Simulation summary

Ga2InOs in No. 31
functional: r2SCAN+rVV10
ρ: 9.58 g/cc
ΔE vs. competing phases: 16 meV atom⁻¹
cohesive energy: 4.51 eV/atom

Ag2BaSe2 in No. 139
functional: r2SCAN+rVV10
ρ: 6.92 g/cc
ΔE vs. competing phases: 9 meV atom⁻¹
cohesive energy: 3.83 eV/atom

MoW2ZrScC5 in No. 6
functional: DFT (LDA)
ρ: 10.27 g/cc
ΔE vs. competing phases: 15 meV atom⁻¹
total density of states (TDOS) at E_F: 0.41 per eV per atom

CsTa7Te4 in Cmmm
functional: r2SCAN+rVV10
ρ: 10.41 g/cc
ΔE vs. competing phases: 63 meV atom⁻¹
cohesive energy: 6.11 eV/atom
total density of states (TDOS) at E_F: 0.62 per eV per atom

LaC7 in C2/m
functional: r2SCAN+D4
ρ: 4.17 g/cc
ΔE vs. competing phases: 10 meV atom⁻¹
total density of states (TDOS) at E_F: 0.22 per eV per atom

CuSr6Ba23O30 in No. 1
functional: PBE0
ρ: 5.81 g/cc
ΔE vs. competing phases: 43 meV atom⁻¹

RuNdGeF in No. 129
functional: DFT (r2SCAN)
ρ: 8.04 g/cc
ΔE vs. competing phases: 66 meV atom⁻¹
total density of states (TDOS) at E_F: 0.35 per eV per atom

Mo3TaN6 in No. 193
functional: DFT (r2SCAN)
ρ: 9.07 g/cc
ΔE vs. competing phases: 185 meV atom⁻¹
cohesive energy: 5.93 eV/atom
total density of states (TDOS) at E_F: 0.37 per eV per atom

Al12Cd4BaS21 in No. 42
functional: DFT (r2SCAN)
ρ: 3.02 g/cc
ΔE vs. competing phases: 18 meV atom⁻¹
cohesive energy: 4.15 eV/atom

Zn2Ga2S5 in C2
functional: DFT (r2SCAN)
ρ: 3.85 g/cc
cohesive energy: 3.47 eV/atom

In5Cu3As2Se6 in No. 217
functional: r2SCAN+rVV10
ρ: 5.73 g/cc
ΔE vs. competing phases: 6 meV atom⁻¹
cohesive energy: 3.48 eV/atom

Mo6Mg5O15 in No. 119
functional: DFT (r2SCAN)
ρ: 5.55 g/cc
ΔE vs. competing phases: 96 meV atom⁻¹
cohesive energy: 5.58 eV/atom

WZrGe4 in No. 181
functional: DFT (r2SCAN)
ρ: 9.54 g/cc
ΔE vs. competing phases: 159 meV atom⁻¹
cohesive energy: 5.02 eV/atom
total density of states (TDOS) at E_F: 0.42 per eV per atom

WO3 in P63cm
functional: r2SCAN+U
ρ: 6.38 g/cc
ΔE vs. competing phases: 11 meV atom⁻¹
measured: WO3 (P21/c): density = 7.16 g/cm³ (specific gravity)

Be2NdBN3H in No. 40
functional: DFT (r2SCAN)
ρ: 4.62 g/cc

Ca10NiCr9O40 in No. 22
functional: r2SCAN+U
ρ: 3.21 g/cc
ΔE vs. competing phases: 85 meV atom⁻¹

SrLa2Cu2ZnTe3Se3 in Cm
functional: r2SCAN+rVV10
ρ: 5.67 g/cc
ΔE vs. competing phases: 129 meV atom⁻¹
cohesive energy: 4.29 eV/atom

Mo4LaPb3O15N in No. 1
functional: r2SCAN+rVV10
ρ: 6.64 g/cc
ΔE vs. competing phases: 12 meV atom⁻¹
cohesive energy: 5.65 eV/atom

Al4SiO8 in C2/m
functional: DFT (r2SCAN)
ρ: 3.55 g/cc
ΔE vs. competing phases: 61 meV atom⁻¹
cohesive energy: 6.40 eV/atom
measured: Al4SiO8 (2:1 mullite, Pbam): density = 3.125 g/cm³ (298 K, X-ray diffraction)

Sn2Rb2O3 in No. 166
functional: r2SCAN+rVV10
ρ: 4.79 g/cc
ΔE vs. competing phases: -53 meV atom⁻¹
cohesive energy: 4.07 eV/atom

Rh4NbMg4Sc in No. 65
functional: DFT (r2SCAN)
ρ: 6.43 g/cc
ΔE vs. competing phases: 6 meV atom⁻¹
cohesive energy: 4.51 eV/atom
total density of states (TDOS) at E_F: 0.29 per eV per atom

Mn3Li3O8 in No. 15
functional: DFT (r2SCAN)
ρ: 3.93 g/cc
ΔE vs. competing phases: 62 meV atom⁻¹
cohesive energy: 4.70 eV/atom
total density of states (TDOS) at E_F: 0.18 per eV per atom

NaLa2Sc3 in P-3m1
functional: DFT (r2SCAN)
ρ: 3.95 g/cc
ΔE vs. competing phases: 120 meV atom⁻¹
cohesive energy: 3.38 eV/atom
total density of states (TDOS) at E_F: 0.72 per eV per atom

Sn2TiO4 in No. 135
functional: r2SCAN+rVV10
ρ: 5.46 g/cc
ΔE vs. competing phases: 23 meV atom⁻¹
cohesive energy: 5.55 eV/atom